Calculations on an O vacancy near the interface of amorphous Al2O3 on bixbyite In2O3(001) (7.3 Å into the bixbyite In2O3 from interface 1, at a site bonded to 4 In) with HISS (remark: one site in one model; the same calculation in HSE06 missed its lab check) yield an EV-referenced ε(+1/0) of bixbyite In₂O₃ of 3.38 eV.